First-principles data

Within transition-state theory on optB88-vdW//r²SCAN+rVV10, the reaction N-H* + MoO2Cl2 → N-MoO2Cl* + HCl at a full inhibitor layer of pinacolborane (bound by HBpin + H* → BC6H12O2* + H2; 1.7 per nm²) on amorphous Si3N4 with surface densities of 4.3 NH2 and 4.3 NH per nm² (1.16 nm² cell, gas at 10 Pa) (remark: not checked against measurements; an unconfirmed saddle; its edge-sharing tetrahedra may be unusually reactive; one patch of a glass that a learned potential made; the slab has a lower form; with estimated vibrations) is found to have a log10 of the net turnover frequency in s⁻¹ at 250 °C, neglecting competing reactions of -3.4, a log10 of the net turnover frequency in s⁻¹ at 400 °C, neglecting competing reactions of -3.0 and a log10 of the net turnover frequency in s⁻¹ at 550 °C, neglecting competing reactions of -2.6.